Simulation summary

## ZrGeO4 [P21]
r²SCAN results
mean distance from the Ge site to its 7 nearest neighbours: 2.098 Å